When Cu3Al (Pmmn) (0.2 at.% excess Al, with the a axis shorter than b) is calculated with PBEsol + transition-state theory with r2SCAN vibrations (remark: the same calculation in r2SCAN missed its lab check on diffusion in compounds; leaves out a mechanism that could be faster; a lower path may exist), the Arrhenius activation energy at 300 °C of the net-transport (not tracer) diffusivity of Cu (along c) is 1.90 eV, the log10 of the net-transport (not tracer) diffusivity of Cu in cm²/s at 100 °C (along c) is -27.5, the log10 of the net-transport (not tracer) diffusivity of Cu in cm²/s at 300 °C (along c) is -18.6 and the log10 of the net-transport (not tracer) diffusivity of Cu in cm²/s at 400 °C (along c) is -16.1.
We ran r2SCAN + transition-state theory with r2SCAN vibrations on AlCu (C2/m) (stoichiometric, monoclinic cell with β = 125°) (remark: this method missed its lab check on diffusion in compounds; leaves out a mechanism that could be faster; a lower path may exist) and found that its Arrhenius activation energy at 300 °C of the net-transport (not tracer) diffusivity of Cu (along c) is 1.87 eV, its log10 of the net-transport (not tracer) diffusivity of Cu in cm²/s at 100 °C (along c) is -26.5, its log10 of the net-transport (not tracer) diffusivity of Cu in cm²/s at 300 °C (along c) is -17.7, its log10 of the net-transport (not tracer) diffusivity of Cu in cm²/s at 400 °C (along c) is -15.2, its prefactor of the net-transport (not tracer) diffusivity of Cu (along c) is 0.06 cm²/s and its activation volume of the net-transport (not tracer) diffusivity of Cu (along c) is 0.60 atomic volumes.
We ran RPBE + transition-state theory with r2SCAN vibrations on CuAl2 (I4/mcm) (0.2 at.% excess Cu) (remark: the same calculation in r2SCAN missed its lab check on diffusion in compounds; a lower path may exist) and found that its Arrhenius activation energy at 300 °C of the net-transport (not tracer) diffusivity of Cu (in the basal plane) is 1.72 eV, its log10 of the net-transport (not tracer) diffusivity of Cu in cm²/s at 100 °C (in the basal plane) is -24.5, its log10 of the net-transport (not tracer) diffusivity of Cu in cm²/s at 300 °C (in the basal plane) is -16.5 and its log10 of the net-transport (not tracer) diffusivity of Cu in cm²/s at 400 °C (in the basal plane) is -14.2.
We ran PBEsol + transition-state theory with r2SCAN vibrations on Al3Cu2 (P-3m1) (stoichiometric compound) (remark: the same calculation in r2SCAN missed its lab check on diffusion in compounds; a lower path may exist) and found that its Arrhenius activation energy at 300 °C of the net-transport (not tracer) diffusivity of Cu (in the basal plane) is 1.30 eV, its log10 of the net-transport (not tracer) diffusivity of Cu in cm²/s at 100 °C (in the basal plane) is -18.9, its log10 of the net-transport (not tracer) diffusivity of Cu in cm²/s at 300 °C (in the basal plane) is -12.9 and its log10 of the net-transport (not tracer) diffusivity of Cu in cm²/s at 400 °C (in the basal plane) is -11.2.